Computed values

TiTaGe2Si2(1 0 0) (space group C2, monoclinic), 4.3 Å thick film | rev-vdW-DF2 | DOS near EF (about ±0.2 eV) 0.487 states/eV per atom
hexagonal close-packed Ti(0001), 4.6 Å thick film | DFT (r2SCAN) | DOS near EF (about ±0.2 eV) 1.982 states/eV per atom
TaNbS2Se2 (space group C2/m, monoclinic), ultrathin sheet, number of layers: 1 | DFT-LDA | DOS near EF (about ±0.2 eV) 0.526 states/eV per atom
intermetallic TiNiCu(1 1 0) (space group I4mm, tetragonal), 8.9 Å thick film | DFT (PBE) | DOS near EF (about ±0.2 eV) 0.631 states/eV per atom
layered perovskite Sr2VO4(0 0 1), 18.8 Å thick film | DFT (PBE) | DOS near EF (about ±0.2 eV) 0.343 states/eV per atom | spin polarization near the Fermi level 83.86 % | largest on-site spin moment 0.613 μB
bcc Fe(0 0 1) (space group Im-3m, cubic), 12.9 Å thick film | DFT (PBEsol) | DOS near EF (about ±0.2 eV) 1.124 states/eV per atom | spin polarization near the Fermi level -4.03 % | largest on-site spin moment 2.912 μB
Hf3As2S3(10-10) (space group P-62m, hexagonal), 18.6 Å thick film | PW91 | DOS near EF (about ±0.2 eV) 0.143 states/eV per atom
phi-AgIn2 (space group I4/mcm) | DFT (PBE) | DOS near EF (about ±0.2 eV) 0.417 states/eV per atom